Calculated properties

melt-quenched amorphous InGaZnO$_{4}$ (quench rate 270 K/ps), O atom (neighbours Ga at 1.86 Å (which has 4 O), Ga at 1.90 Å (4 O), Zn at 2.10 Å (4 O)), defect-free, melt-quenched sample 8
functional: r²SCAN ΔSCF
remark: not checked against measurements; a learned potential made the glass
XPS chemical shift ΔE$_{b}$ of the O 1s level relative to its mean in the defect-free film: 0.78 eV

gaseous YCl2(SH), name: dichloro(sulfanyl)yttrium
functional: ωB97X-D3(BJ)
centre-to-ligand Y–Cl distance: 2.437 angstrom
r(Y-S): 2.522 angstrom
Cl–Y–Cl valence angle: 124 deg
smallest angle subtended at yttrium by its chlorine and sulfur neighbours: 117 deg
largest ∠Cl–Y–S: 119 deg

one Cr atom on free-standing graphene with a hexavacancy (one ring removed)
functional: HSE06+rVV10 on r²SCAN+rVV10 geometries
remark: the same calculation in r2SCAN+rVV10 missed its lab check
binding energy at the most stable site, relative to the free atom (positive = bound): 5.96 eV
energy at the most stable site relative to an adatom on the pristine sheet: -5.70 eV

A15 Nb$_{3}$Si, structure optimized with r2SCAN
functional: r²SCAN + Boltzmann transport with a constant mean free path
remark: not checked against measurements; the lattice has imaginary phonons at 295 K in one or more functionals
three-axis average of the transverse orbital MR at a field-mean free path product of 100 T nm: 2.6 %
three-axis average of the transverse orbital MR at a field-mean free path product of 1000 T nm: 51 %
longitudinal orbital magnetoresistance Δρ/ρ at Bℓ = 100 T nm, averaged over three axes: 1.2 %
longitudinal orbital magnetoresistance Δρ/ρ at Bℓ = 1000 T nm, averaged over three axes: 17 %

amorphous Al$_{2}$O$_{3}$ with 7.2 OH/nm², Mo(CO)6 adsorbed on a full inhibitor layer of 1-octanethiol (bound by OctSH + OH* → C8H17S* + H2O; 4.5 per nm²), cell footprint 1.11 nm²
functional: transition-state theory on HSE06-D3(BJ)//r²SCAN+rVV10
remark: not checked against measurements; one patch of a glass that a learned potential made; the slab has a lower form; with estimated vibrations
log10 of the rate constant for non-dissociative desorption in s⁻¹ at 150 °C: 12.5

sinoite (Si$_{2}$N$_{2}$O), silicon monovacancy (V$_{\mathrm{Si}}$), total magnetic moment 1 μB for q = -3 and 0 μB for q = -4
functional: HISS
remark: an unsure charge correction
ΔQ in the one-dimensional configuration coordinate diagram (-3/-4): 1.60 amu^½ Å
maximum atomic displacement between charge states -3 and -4: 0.20 angstrom

a regular O atom near the interface of amorphous HfO2 on amorphous InGaZn4O7, 0.1 Å into the amorphous InGaZn4O7 from interface 2, total charge +1, reaction: O-H → H on another O, sought towards the channel's middle
functional: r²SCAN + transition-state theory with a kT/h prefactor
remark: one path at one site in one model; not checked against measurements
log10 of the ZPE-corrected forward rate constant in s⁻¹ at 125 °C: 7.6
log10 of the ZPE-corrected forward rate constant in s⁻¹ at 400 °C: 10.0
zero-point-corrected log10 of the reverse reaction rate in s⁻¹ at 125 °C: 7.7
zero-point-corrected log10 of the reverse reaction rate in s⁻¹ at 400 °C: 10.0

HCOOH adsorbed on Si(100)-(2×1), with one OH and one H on each dimer, and every OH on the same side of the row, coverage 0.85 per nm², intact
functional: r²SCAN+rVV10
remark: at best metastable, as a reacted form is lower in r2SCAN+rVV10
slab deformation energy: 0.15 eV
E(adsorbate in adsorbed geometry) − E(relaxed free adsorbate): 0.07 eV
interaction energy of adsorbate and substrate frozen in their adsorbed geometries: -0.95 eV
change in nonlocal dispersion energy on adsorption: -0.17 eV
zero-point energy change upon adsorption (ΔZPE): 0.04 eV
highest harmonic wavenumber of the adsorbate: 3042 cm⁻¹

Pt(111) with 0.9 O per nm² on its terrace, etch step *Pt + *O → PtO(g) (the Pt is an adatom, and takes O from the terrace), 1.07 nm² cell
functional: r²SCAN+rVV10
remark: not checked against measurements; its electronic state is in doubt; the open-shell product is less sure; the product is barely a minimum
energy of the desorbed gaseous product relative to its adsorbed state: 3.41 eV

the reaction SiICH2CHCH2* → CH2CHCH2* + SiI* on Si-terminated CoSi2(111)
functional: r²SCAN+rVV10//rev-vdW-DF2
remark: not checked against measurements
reaction energy E$_{rxn}$, non-interacting separate adsorbates: -0.21 eV

gas-phase reaction Ta2F10 → 2 TaF5
functional: ωB97M-V//PBE0-D3(BJ)
remark: not checked against measurements
298 K dissociation enthalpy: 109.3 kJ mol⁻¹

saddle-point configuration for an inward N hop at the Rh(100) surface, between the most stable absorbed states of N at depths ≤ 2.15 Å and 2.15–4.3 Å, at 1.7 atoms/nm²
functional: rev-vdW-DF2
largest atomic displacement in the host lattice: 0.31 angstrom
host-lattice strain energy: 1.35 eV

a-InGaZnO (In:Ga:Zn = 3:1:2), O atom (bonded to 3 In and 1 Zn; 2.99 Å from the defect) at an O vacancy holding one H (charge -1; as H on metal; the missing O was bonded to 2 In, 1 Ga and 1 Zn; nearest metals Ga at 1.9 Å, Zn at 1.9 Å, In at 2.1 Å, In at 2.3 Å and In at 3.7 Å)
functional: DFT (r2SCAN)
remark: such values missed their lab check; a learned potential made the glass; metals trap two of the electrons, and in HSE06 such forms are almost never as stable as charge +1
¹⁷O NMR quadrupolar coupling parameter C_Q: 2.02 MHz
electric-field-gradient (EFG) asymmetry η: 0.46

reaction Al(Me-amd)* → Al* + Me-amd* on Ni(111), Me-amd: N,N'-dimethylacetamidinate
functional: harmonic transition-state theory on optB88-vdW//rev-vdW-DF2
remark: the same calculation in rev-vdW-DF2 missed its lab check on barriers; DFT didn't follow the whole path
log10 k$_{fwd}$ (s⁻¹) at 200 °C: 0.0
log10 k$_{fwd}$ (s⁻¹) at 300 °C: 1.9
log10 k$_{fwd}$ (s⁻¹) at 400 °C: 3.1
log10 of the reverse rate constant in s⁻¹ at 300 °C, per site at unit coverages: 11.3

NbBr$_{4}$ + Br⁻ channel of DEA to gaseous NbBr$_{5}$
functional: r²SCAN-D4//ωB97X-D3(BJ)
remark: not checked against measurements
thermochemical reaction threshold ΔE(0 K): -0.94 eV

Ga/Ta co-substituted Pca2₁ ZrO$_{2}$ (Ga on 3.12% of cation sites, Ta on 3.12% of cation sites), σ = 0, Zr$_{30}$GaTaO$_{64}$ SQS (one configuration), monodomain, direction 1 = longest axis, direction 3 = +P defined from the fluorite structure
functional: r²SCAN+rVV10
clamped-ion e33: 0.65 C/m2
e33^int: -2.44 C/m2
clamped-ion elastic stiffness constant c33: 429 GPa

quartz (SiO$_{2}$) in #154, substitutional zinc on the silicon site (Zn$_{\mathrm{Si}}$), most stable geometry for each charge state
functional: hybrid DFT (HSE06)
remark: depends on the cell's size; not checked against measurements
algebraically smallest eigenvalue of P$_{ij}$, the elastic dipole tensor, in the 0 charge state (positive if the crystal expands): -6.9 eV
intermediate eigenvalue of the elastic dipole tensor in charge state 0 (positive for lattice expansion): 7.5 eV
highest principal component of the elastic dipole tensor, P$_{max}$ (charge state 0, positive for expansion of the host): 15.6 eV

hydroxylated m-HfO$_{2}$($\bar{1}$11) with 2.3 terminal and 2.3 bridging OH groups per nm², band of the Si-N stretch of N bonded to two C, Hf and Si (mixed with the skeletal bend at N bonded to two C, Hf and Si; symmetric Si-C stretch of CH3 bonded to Si; one mode per cell) at the reacting site after the step O-H* + SiMe2(NMe2)2 → O-SiMe2(NMe2)* + HNMe2, cell covering 1.3 square nanometres
functional: rev-vdW-DF2
remark: not checked against measurements; the product may have lower forms
IR band intensity per simulation cell (electric field along the surface normal): 11 km/mol

Al:ZrO$_{2}$, monoclinic P21/c, with Al on 6.25% of cation sites, compensating V_O on 1.56% and uncompensated V_O on 1.56% of O sites, cell and ions relaxed to zero stress, single Zr$_{30}$Al$_{2}$O$_{62}$ SQS cell
functional: DFT (PBEsol)
remark: not checked against measurements
total energy difference with respect to the polar Pca2_1 polymorph: -28.1 meV per formula unit

Ir(cyclo[CH2CH2CHCHCH2CHCHCH])(EtCp) adsorbed on Al/Ir-terminated IrAl(110)
functional: RPBE//rev-vdW-DF2
remark: the same calculation in rev-vdW-DF2 missed its lab check
formation energy with Ir(s), CH$_{4}$(g) and H$_{2}$(g) as reference states: 18.72 eV

rocksalt Ga$_{0.75}$Sc$_{0.25}$N with O on 6.25% of the anion sites and compensating vacancies on 2.08% of the cation sites, cell and ions relaxed to zero stress, single Ga$_{35}$Sc$_{12}$N$_{45}$O$_{3}$ SQS cell
functional: r²SCAN+rVV10
remark: not checked against measurements
a lattice parameter: 4.288 angstrom

gas-phase reaction AlH2(iPr) → AlH + C3H8
functional: CCSD(T)//PBE0-D3(BJ)
remark: not checked against measurements
reaction enthalpy change, ΔH$_{rxn}$ (298 K): 88.0 kJ mol⁻¹

Bi adatom on a free-standing 1H-WS$_{2}$ monolayer with a V_S2 column vacancy (top and bottom S of the same column missing)
functional: RPBE on r²SCAN+rVV10 geometries
remark: the same calculation in r2SCAN+rVV10 missed its lab check; a lower state that displaces an atom of the sheet isn't counted
binding energy at the most stable site, relative to the free atom (positive = bound): 1.45 eV
energy at the most stable site relative to an adatom on the pristine sheet: -1.53 eV

tetragonal HfV$_{2}$H$_{4}$ in #88, structure optimized with r2SCAN
functional: r²SCAN+SOC
(ρ₀λ)_a, constant mean free path: 13.2 ×10⁻¹⁶ Ω m²
(ρ₀λ)_c, constant mean free path: 18.3 ×10⁻¹⁶ Ω m²
ρ·λ (constant-MFP model, with ρ taken as 3/Tr σ): 14.6 ×10⁻¹⁶ Ω m²

an O vacancy near the interface of amorphous Al2O3 on amorphous InGa3Zn2O8, 0.3 Å into the amorphous InGa3Zn2O8 from interface 1, at a site bonded to 1 Al + 1 Ga + 1 Zn, Fermi level at the VBM of amorphous InGa3Zn2O8, against O2 molecules
functional: hybrid DFT (HSE06)
remark: one site in one model; includes a wider rearrangement of the stack; not converged with the cell's size; a lower structure may be missing; not checked against measurements
ΔE$_{f}$, charge state +2: -2.53 eV

zinc-blende AlP in F-43m, In on Al's site, neutral
functional: r²SCAN + T-matrix and Boltzmann transport
remark: this method missed its lab check
critical defect concentration for a 10% drop in κ$_{L}$ at room temperature: 2.8e+18 cm^-3
critical defect concentration for a 50% drop in κ$_{L}$ at room temperature: 7.2e+19 cm^-3

one F atom on free-standing monolayer h-BN with a four-atom hole (one N and its three neighbours) whose 6 rim atoms are replaced by O, at the TS for diffusion through the layer
functional: r²SCAN+rVV10
distortion energy of the sheet: 0.01 eV
total magnetic moment μ$_{tot}$ (spin contribution): 1 μ_B

polar o-HfO$_{2}$ with 6.25% of the cations replaced by Ce, (001) film, +2% biaxial strain, Hf$_{30}$Ce$_{2}$O$_{64}$ SQS cell, single domain, axis 1 = long axis, axis 3 ∥ P (fluorite reference)
functional: DFT (PBEsol)
remark: not checked against measurements
elastic constant C$_{11}$: 257 GPa
elastic constant C$_{22}$: 362 GPa
elastic constant C$_{33}$: 344 GPa
elastic constant C$_{23}$: 112 GPa
elastic constant C$_{13}$: 77 GPa
elastic constant C$_{12}$: 85 GPa

gaseous GaF2(NH2), name: amidodifluorogallium
functional: binary-encounter-Bethe (BEB) theory on Hartree-Fock orbitals with an ωB97M-V threshold
remark: not checked against measurements
total electron ionization cross section at 12 eV: 0.0962 Å²
total electron ionization cross section at 15 eV: 0.370 Å²
total electron ionization cross section at 20 eV: 1.27 Å²
total electron ionization cross section at 30 eV: 3.29 Å²
total electron ionization cross section at 50 eV: 5.45 Å²
total electron ionization cross section at 70 eV: 6.33 Å²

Ru(0001) fully covered with fcc-site H, surface Ru atom (bonded to 3 H and 9 Ru, and to N of the adsorbate; 0.1 Å above the adsorbate-free surface's top heavy atom) beside intact adsorbed N2H4, coverage 0.99 × 10¹⁴ cm⁻²
functional: r²SCAN ΔSCF on r²SCAN+rVV10 geometries
Ru 3d5/2 BE (vs. E$_{F}$, one-point calibration to experiment): 279.98 eV
ΔE$_{B}$(Ru 3d5/2) relative to the substrate line: -0.02 eV
Ru 3d5/2 XPS shift due to initial-state effects, measured from the substrate's own peak: 0.05 eV
relaxation contribution to the Ru 3d5/2 chemical shift with respect to the substrate peak: -0.07 eV

the aqueous cleavage of the Si-C bond of Si(OH)3-CH2SiH3 (a cluster model of SiC or SiCO) by F⁻, no further explicit waters, etchant at 1 mol/L, associative path
functional: ωB97M-V/SMD//B3LYP-D4
remark: this method missed its lab check; B3LYP-D4 and ωB97M-V disagree, so the saddle may be misplaced; with so few waters the separated reactants lie too high, so the etchant seems too reactive
gas-phase electronic energy component of the Gibbs free energy of activation at 25 °C: -13.9 kJ mol⁻¹
continuum solvation component of the Gibbs free energy barrier at 25 °C: 96.5 kJ mol⁻¹
zero-point energy contribution to the Gibbs free energy of activation at 25 °C: -1.2 kJ mol⁻¹
thermal enthalpy component of the free energy barrier at 25 °C: -2.2 kJ mol⁻¹
contribution of the entropy of activation to ΔG‡ at 25 °C (−TΔS‡): 6.3 kJ mol⁻¹

gaseous Ir(Me-amd)(CO)2, 10 Pa in 100 Pa of N2, Me-amd: N,N'-dimethylacetamidinate
functional: unimolecular rate theory on ωB97M-V//PBE0-D3(BJ)
remark: this method missed its lab check on main-group rates
decadic logarithm of the maximum total rate coefficient for single-step unimolecular decomposition in s⁻¹ at 100 °C: -18.7
decadic logarithm of the maximum total rate coefficient for single-step unimolecular decomposition in s⁻¹ at 200 °C: -10.9
decadic logarithm of the maximum total rate coefficient for single-step unimolecular decomposition in s⁻¹ at 300 °C: -5.8
decadic logarithm of the maximum total rate coefficient for single-step unimolecular decomposition in s⁻¹ at 400 °C: -2.2
T at which k$_{uni}$,max = 0.01 s⁻¹ (upper bound, all one-step unimolecular decomposition channels): 410 °C